Computed values

compound; space group; system; lab value; functional; result
ordered Ba0.5Sr0.5TiO3; P4/mmm; P = 3 GPa; Ba0.5Sr0.5TiO3 (alloy, Pm-3m): optical gap 3.2 eV (film, spin-coated at 8000 rpm on Si, annealed at 850 C, Tauc plot from reflectance); LAK; computed bandgap energy 2.38 eV
Ru2Al3; I4/mmm; -; -; LDA; N(E) within ~0.2 eV of EF 0.270 states/eV per atom